Simulation summary

monoclinic Ti₂Hf₂GeSi₇ [C2, no. 5], As_Ge, sublattice concentration 1/4
functional: DFT (r2SCAN)
electronic density of states near the Fermi level (within about 0.4 eV): 0.300 states/eV per atom

rhombohedral Pd₄Mg₃Sb [R3̄m, no. 166]
functional: r2SCAN-L
electronic density of states near the Fermi level (within about 0.4 eV): 0.307 states/eV per atom